First-principles data

We ran PBE+D4 on the (11-20) surface plane of GaAlN2 (R3m, No. 160) (thickness t = 7.8 Å) and found that its calculated minimum direct energy gap is 1.950 eV.